DFT results

[GGA-PBEsol] TiMoN in #160, cell parameters taken from TiMoC: density of electronic states g(E) within roughly 0.2 eV on either side of the Fermi level = 0.580 states/eV per atom, mean magnitude of the group velocity on the Fermi surface = 3.407 10⁵ m/s
[mBJ] Zr7P4O8 in #2: computed band gap = 1.1 eV
[GGA-PBEsol] MnCoNi2 in Pmmm, -0.5% uniaxial strain along [100]: cell volume per atom = 11 A^3/atom
[r²SCAN] TaTiRu2Co2 in #44, ε_biax = -1.5% in the (010) plane: maximum distance from Ru to its first-shell neighbors = 2.907 Å, strain perpendicular to the (010) plane = 1.478 %
[r²SCAN] SnGeSi2O8 in #143, pressure: 4 GPa: cell volume per atom = 17 A^3/atom
[r²SCAN] Pd3Ni4 in #166, treated as non-magnetic: computed band gap = 0.0 eV
[GGA-PBEsol] Ba2BiNbO6 in #123: density of electronic states g(E) within roughly 0.2 eV on either side of the Fermi level = 0.114 states/eV per atom
[GGA-PBE] GaAlN2 in #156, ε_biax = -1.5% in the (11-20) plane: strain perpendicular to the (11-20) plane = 0.965 %
[DFT-LDA] ThOs2Ge2 in #139: cell volume per atom = 18 A^3/atom
[PET-OMat-S (machine-learned potential)] ZrPt2NiSi4 in #6 (remark: without LO-TO splitting): highest Γ-point phonon frequency = 389 1/cm
[GGA-PBEsol] LaLuSe3 in #12: enthalpy of formation = -1.8 eV atom⁻¹
[rSCAN] silver(I) carbonate in #11: CBM effective mass = 0.68 mₑ